Calculated properties

Task: estimate the CCSD(T)//ωB97X-D3(BJ) result for dissociative electron attachment to gas-phase NiBr(NH2) producing NiBr⁻ and NH2 (remark: not checked against measurements; a ground state's spin is unsure).
Answer: thermochemical threshold energy at 0 K 1.78 eV

Task: estimate the ωB97M-V//ωB97X-D3(BJ) result for electron-impact cracking of SbCl2(SH) gas to SbCl2⁺ + SH + 2e⁻ (remark: not checked against measurements).
Answer: thermochemical threshold energy at 0 K 10.89 eV

Task: estimate the r²SCAN result for N_O in orthorhombic Hf0.5Zr0.5O2 between TiN(111) electrodes with 5.6 extra O per nm² (interface 2, 1.3 Å from the electrode's outermost plane, site bonded to 3 Ti and 1 Zr, 6.3×10¹³ /cm²) (remark: one site in one model).
Answer: number of Bader electrons that the electrode gains from the defect -0.33, length of the N atom's shortest bond, to Ti 2.08 Å and Bader charge of the N atom -1.74 e

Task: estimate the r2SCAN+rVV10//rev-vdW-DF2 result for an adlayer of Cp on W(110) (1.14 nm² cell) (remark: not checked against measurements; a forced packing, past saturation).
Answer: mean formation energy per adsorbate (4.4 per nm², against CH4(g) and H2(g)) 5.21 eV

Q: What does RPBE//r2SCAN+rVV10 give for the ligand transfer O* + TiF4 → O-TiF3* + F*, which hands F to a top Si atom (originally bonded to 4 O) on amorphous SiO2 with a free OH coverage of 1.4 per nm² (1.45 nm² surface cell) (remark: not checked against measurements; a higher saddle may lie on the way; one patch of a glass that a learned potential made; the barrier may be largely the molecule's release from another site; the site is in a strained three-membered ring; the surface is metastable, as it has a lower form)?
A: The activation barrier (from the adsorbed state) is 0.73 eV, the transition-state energy (relative to the separated reactants) is 0.72 eV and the reverse barrier is 1.56 eV.

Q: What does r2SCAN+rVV10 give for a single Mg adatom on Mo(110) (remark: this method missed its lab check on barriers)?
A: The hopping diffusion barrier in the easiest direction is 0.196 eV.

Task: estimate the PBEsol ΔSCF on r2SCAN+rVV10 geometries result for a C atom (in C14H16Ru; bonded to 2 H and 2 C; one of 2 alike) of reacted Ru(EtCp)2 (split into C14H16Ru (on Ru) and 2 × H (on Ru)) on bare Ru(0001) (coverage 0.99 per nm²) (remark: not checked against measurements; other products may be lower; the hole is probably overscreened in this small cell; a charge-transfer final state, so the main line may lie higher).
Answer: core-level C 1s binding-energy shift (relative to C bonded to 2 H and 2 C in gaseous Ru(EtCp)2, after adding the adsorbate-free surface's work function) 0.35 eV

Q: What does r2SCAN+rVV10 give for a zero-bias MIM junction of FE Hf0.5Zr0.5O2(001) (Pca2_1) with Mo(110) on both sides (8 cation planes thick, ordered alloy, bcc Mo strained to fit the film, abrupt single-domain model, polarization counted from cubic fluorite, with 1/6 O removed for each outermost cation at its top interface, polarized away from the top interface, planes counted from the interface that the polarization points away from) (remark: not checked against measurements)?
A: The density of states at the Fermi level in cation plane 1 is 0.11 per eV per cation, the density of states at the Fermi level in cation plane 2 is 0.0067 per eV per cation, the density of states at the Fermi level in cation plane 3 is 0.00036 per eV per cation, the density of states at the Fermi level in cation plane 4 is 3e-05 per eV per cation, the density of states at the Fermi level in cation plane 5 is 4.7e-05 per eV per cation and the density of states at the Fermi level in cation plane 6 is 0.00063 per eV per cation.

Task: estimate the RPBE//rev-vdW-DF2 result for the decomposition Ir(CH2CHCH2)2* → Ir(CH2CHCH2)(CH2CCH2)* + H* over Si-terminated IrSi(011), indexed with b < a < c.
Answer: activation barrier from the adsorbed reactant 0.99 eV

Q: What does PBE0-D3(BJ) give for the gas-phase reaction Zn(OtBu)2 → Zn(OtBu) + OtBu?
A: The Zn-O distance to the leaving ligand in the reactant is 1.758 Å, the total Wiberg-Mayer bond order to the leaving ligand is 0.48, the relaxed force constant of the bond that breaks is 356 N/m, the Bader charge on the leaving ligand in the reactant is -0.61 e and the electronic dissociation energy to unrelaxed fragments is 359 kJ/mol.

Task: estimate the dielectric-dependent r2SCAN hybrid on r2SCAN geometries result for interstitial C at the C core of the basal 90° Shockley partial in SiC in P63mc (4H polytype, Burgers vector 1/3⟨1-100⟩, line along ⟨11-20⟩, glide plane (0001), core structure: glide set, with the double-period reconstruction, one defect per 12.3 Å of line) (remark: the same calculation in r2SCAN missed its lab check in Si).
Answer: binding energy to the dislocation (positive if they attract, charge 0) 5.47 eV

Task: estimate the B2GP-PLYP-D3(BJ)//ωB97X-D3(BJ) result for the gas-phase dissociative electron attachment e⁻ + P(iPr)Cl2 → PCl2⁻ + iPr (remark: not checked against measurements).
Answer: thermochemical threshold energy at 0 K 1.23 eV

Task: estimate the HSE result for the point defect H_i in sinoite (N2OSi2) (charge 0, spin 1/2, about Cs symmetry, nucleus: N with 3 Si at 1.72 to 1.73 Å, 2.55 Å from the atom with the most spin, mean of 2 alike) (remark: this charge is never the stable one).
Answer: isotropic ¹⁴N hyperfine coupling a 5.94 MHz, axial ¹⁴N hyperfine coupling b (A∥ = a + 2b) 1.90 MHz, quadrupole coupling eQVzz/h of ¹⁴N -2.24 MHz, field-gradient asymmetry η 0.05, net spin on the atom (in its Voronoi cell) 0.030 electrons and net s spin on the atom (in its PAW sphere) 0.002 electrons

Task: estimate the r2SCAN-D4//ωB97X-D3(BJ) result for electron-impact cracking of HfF4(OH2) gas to HfF4⁺ + H2O + 2e⁻ (remark: not checked against measurements).
Answer: thermochemical threshold energy at 0 K 14.46 eV

Task: estimate the HSE06 on r2SCAN geometries result for an In atom (bonded to 5 O at 2.10 to 2.15 Å) in a-In–Ga–Zn–O with cation ratio In:Ga:Zn = 5:1:3 (sample 1, generated by quenching, no defect introduced) (remark: such values missed their lab check, which had only other elements; a learned potential made the glass).
Answer: quadrupole coupling C_Q of ¹¹⁵In -157 MHz

Task: estimate the r2SCAN+rVV10 result for ZrO2 in the polar orthorhombic Pca2_1 phase (at zero stress).
Answer: volume per cation site 33.89 Å³ and mean polar displacement of the anions from their fluorite sites 0.288 Å

Q: What does rev-vdW-DF2 give for a 2-atom Ir cluster on Si(100)-(2×1), with one NH2 and one H on each dimer, and every NH2 on the same side of the row (lowest form found, including any reaction with the surface) (remark: the same calculation in r2SCAN+rVV10 missed its lab check; an atom lies within the surface; it reacts with the surface, and a lower structure may well be missing)?
A: The binding energy per atom against isolated adatoms (positive if bound) is 0.25 eV, the energy per atom relative to the bulk metal is 1.27 eV and the binding energy per atom against free atoms (positive if bound) is 6.44 eV.

Q: What does HISS give for two H at a single O vacancy site in amorphous In Ga Zn oxide with In, Ga and Zn in the atomic ratio 2:1:3 (averaged across sites) (remark: a learned potential made the glass; not checked against measurements)?
A: The reaction energy per H of filling the vacancy from H2 gas (negative if favourable) (charge 0 when empty and 0 when filled, Fermi level at the conduction band minimum) is 0.04 eV and the reaction energy per H of filling the vacancy from H2 gas (negative if favourable) (charge +2 when empty and 0 when filled, Fermi level at the conduction band minimum) is -0.02 eV.

Task: estimate the rev-vdW-DF2 result for a stack of α-In2Se3 (fourfold side up), α-In2Se3 (fourfold side down) and α-In2Se3 (fourfold side down) (bottom to top) in AcBbA BcCaB CaAbC stacking (bottom-up stacking notation, uppercase anions) (remark: not checked against measurements; rough, as the gap is nearly or fully closed).
Answer: valence band maximum relative to the vacuum above -6.479 eV and conduction band minimum relative to the vacuum above -6.561 eV

Task: estimate the r2SCAN+rVV10 result for anatase TiO2 co-doped with 1 Ga and 1 V on Ti sites per 8 formula units (fully optimized lattice, most stable atomic arrangement found) (remark: this method missed its lab check; these methods wrongly put other TiO2 phases below rutile).
Answer: energy relative to the rutile phase 37.1 meV per formula unit

Task: estimate the rev-vdW-DF2 result for SiH2N(CH3)2* → N(CH3)2* + SiH2* on Si-terminated PtSi(011) (lattice parameters b < a < c) (remark: not checked against measurements).
Answer: reaction energy (each species adsorbed separately) 0.15 eV

Task: estimate the HSE06-D3(BJ)//r2SCAN+rVV10 result for the reaction [C2F3O2]* + Hf(NMe2)4 → NMe2* + [C2F3O2]Hf(NMe2)3 (Hf(NMe2)4 = tetrakis(dimethylamido)hafnium) at a full inhibitor layer of CF3COOH (bound by CF3COOH + NH2* → C2O2F3* + NH3; 3.4 per nm²), less one molecule per cell, on amorphous Si3N4 with 4.3 NH2 and 4.3 NH per nm² (1.16 nm² cell) (remark: not checked against measurements; its edge-sharing tetrahedra may be unusually reactive; one patch of a glass that a learned potential made; the slab has a lower form).
Answer: reaction energy (from the separated reactants to the adsorbed products) -1.33 eV and reaction energy (from the separated reactants to the separated products) -0.82 eV

Task: estimate the transition-state theory on rev-vdW-DF2//r2SCAN+rVV10 (no better than guessing on published processes) result for the initial uptake of isopropoxodimethylaluminium with no inhibitor on clean Cu(111) vs. a-Si3N4 bearing 4.3 NH2/nm² and 4.3 NH/nm² (p_precursor = 10 Pa) (remark: this method missed its lab check on sticking probabilities; first steps on ideal surfaces, not a film's selectivity; one patch of a glass that a learned potential made; the slab has a lower form; this approach missed its lab check on selectivity; uptake on Cu(111) may be too high).
Answer: log10 of the uptake rate on Cu(111) over that on Si3N4 (150 °C) -0.4

Task: estimate the LAK on r2SCAN geometries result for an H atom (neighbours Ga at 1.56 Å (which has 3 O); nearest O at 2.81 and 2.81 Å) at interstitial H (charge -1; as H on metal; nearest metals Ga at 1.6 Å, Zn at 3.1 Å, Zn at 3.2 Å, Ga at 3.2 Å and Zn at 3.3 Å) in low-density amorphous InGaZnO4 (5.24 g/cm³) (remark: such values missed their lab check, which had only other elements; a learned potential made the glass; usually not the lowest form at this charge).
Answer: quadrupole coupling C_Q of ²H 0.078 MHz and field-gradient asymmetry η 0.03

Q: What does r2SCAN with semicore states give for an O atom (bonded to 1 In and 2 Zn at 1.87 to 2.08 Å) in amorphous InZnO_x (In/Zn = 1/3) (sample 4, generated by quenching, no defect introduced) (remark: such values missed their lab check; a learned potential made the glass)?
A: The quadrupole coupling C_Q of ¹⁷O is 3.68 MHz.

Task: estimate the B2GP-PLYP-D3(BJ)//ωB97X-D3(BJ) result for the gas-phase ion-pair formation e⁻ + NsBu2 → CH3CH2CH(CH3)N⁺ (rearranged) + CH3CHCH2CH3⁻ + e⁻ (parent molecule: di-sec-butylaminyl radical) (remark: not checked against measurements).
Answer: thermochemical threshold energy at 0 K 9.50 eV

Q: What does PBEsol on rescaled r2SCAN geometries give for the H-O interstitial pair in Al in #225 (periodic simulation cell of 108 sites) (remark: not checked against measurements; takes r2SCAN's k-mesh correction, which is too large for this functional; only an order of magnitude, with no vibrational entropy)?
A: The log10 of the equilibrium pairing constant (the pairs' concentration over the product of the lone atoms', all per host atom, in dilute solution at 100 °C) is 2.1 and the log10 of the equilibrium pairing constant (the pairs' concentration over the product of the lone atoms', all per host atom, in dilute solution at 400 °C) is 1.6.

Q: What does optB88-vdW//rev-vdW-DF2 give for WOCl3(ads) → WCl3(ads) + O(ads) on Si-terminated tetragonal WSi2(112) (remark: the same calculation in rev-vdW-DF2 missed its lab check; the surface itself rearranges; the saddle has no imaginary mode on a rigid slab; further bonds break past the saddle)?
A: The activation barrier from the adsorbed reactant is 0.26 eV.

Task: estimate the optB88-vdW//rev-vdW-DF2 result for the dissociation of NH3* into NH2* and H* on the Si-terminated HfSi(210) surface (lattice parameters b < c < a) (remark: not checked against measurements).
Answer: reaction energy (each species adsorbed separately) 0.23 eV

Task: estimate the PBE0-D3(BJ)//ωB97X-D3(BJ) result for the gas-phase dissociative electron attachment e⁻ + SnMe2(NMe2) → SnMe(NMe2) + CH3⁻ (remark: not checked against measurements).
Answer: thermochemical threshold energy at 0 K 1.33 eV

Q: What does r2SCAN-D4/SMD//B3LYP-D4 give for Hf-O bond breaking by HF2⁻(aq) in HfO2 modeled as a Hf(OH)3-OHf(OH)3 cluster (2 extra explicit H2O, [etchant] = 1 M, incoming ligand coordinates to the metal first) (remark: this method missed its lab check; the metal has fewer neighbors than in many solids, so may react far more easily than its film; the metal may hold too few waters; ωB97M-V's barriers on metals are below measured ones; forms with a further bridge, which can be much lower, were left out)?
A: The Gibbs energy barrier at 25 °C (largest rise from the reactants or any minimum reached first) is 58.2 kJ/mol and the log10 of the Eyring rate per bond in s⁻¹ (25 °C, 1 mol/L of etchant) is 2.6.

Task: estimate the B2GP-PLYP-D3(BJ)//ωB97X-D3(BJ) result for gaseous HfF4(NHMe2) (name: (dimethylamine)tetrafluorohafnium) (remark: not checked against measurements; the ion is at best metastable).
Answer: anion vertical detachment energy 0.85 eV